First-principles data

PBEsol predicts that LaLuCu2O2S2 (P4mm, tetragonal) has a harmonic mean of the directional hole effective masses of 0.727 m₀, an arithmetic mean of the Voigt and Reuss shear moduli of 31.58 GPa, a modulus of elasticity (Hill average) of 85.63 GPa, a C11 of 198.5 GPa and a C12 of 55.59 GPa.
GLLB-SC predicts that Ba3Se2Te (P-3m1, trigonal) has a harmonic mean of the directional hole effective masses of 0.621 m₀.
optB86b-vdW gives CdZn5S5Se (P3m1, trigonal) a harmonic mean of the directional hole effective masses of 0.408 m₀.
r2SCAN predicts that B5N2PAs2 (Cm) has a harmonic mean of the directional hole effective masses of 0.292 m₀.
MN15-L predicts that Na2SrOsO6 (Fm-3m, cubic) (remark: doubtful) has a harmonic mean of the directional hole effective masses of 2.727 m₀.
PBEsol gives GaSbSSe3 (P1) a harmonic mean of the directional hole effective masses of 0.332 m₀, an arithmetic mean of the Voigt and Reuss shear moduli of 6.98 GPa, a modulus of elasticity (Hill average) of 17.87 GPa, a ν_H of 0.281 and a longitudinal sound velocity v_l (polycrystalline) of 2.205 km s⁻¹.
vdW-DF predicts that half-Heusler TiRhSb has a harmonic mean of the directional hole effective masses of 0.698 m₀, an arithmetic mean of the Voigt and Reuss shear moduli of 47.37 GPa, a modulus of elasticity (Hill average) of 126.4 GPa, a C11 of 184.6 GPa and a C12 of 97.73 GPa.
PBEsol gives RbIBr2 (P6_3/mmc, hexagonal) a harmonic mean of the directional hole effective masses of 1.902 m₀, a C11 of 8.85 GPa, a C12 of 5.80 GPa, a C13 of 7.05 GPa and a C33 of 14.27 GPa.
LDA gives ordered Ga0.5Al0.5Se (Pnma, orthorhombic) (remark: doubtful) a harmonic mean of the directional hole effective masses of 0.800 m₀.
r2SCAN+SOC gives Ba4Cd2BiAs3 (Cm) (remark: doubtful: the gap is so narrow that the bands may be inverted) a harmonic mean of the directional hole effective masses of 0.273 m₀.
LDA predicts that AuIrS2 (R-3m, rhombohedral) has a harmonic mean of the directional hole effective masses of 0.604 m₀.
r2SCAN gives TiGe3N4O2 (P1) (remark: doubtful) a harmonic mean of the directional hole effective masses of 4.582 m₀.
LDA predicts that ordered MgSe0.5Te0.5 (P4/mmm, tetragonal) (remark: doubtful) has a harmonic mean of the directional hole effective masses of 0.316 m₀.
HISS+SOC gives In3GaAs2Sb2 (Cm, monoclinic) (remark: doubtful: the gap is so narrow that the bands may be inverted) a harmonic mean of the directional hole effective masses of 0.061 m₀.
PBEsol predicts that MgZnCdS3 (P1, triclinic) has a harmonic mean of the directional hole effective masses of 0.441 m₀, an arithmetic mean of the Voigt and Reuss shear moduli of 21.97 GPa, a modulus of elasticity (Hill average) of 59.23 GPa, a ν_H of 0.348 and a longitudinal sound velocity v_l (polycrystalline) of 5.015 km s⁻¹.
LDA gives AgCdScSe3 (Cm, monoclinic) (remark: doubtful) a harmonic mean of the directional hole effective masses of 0.481 m₀.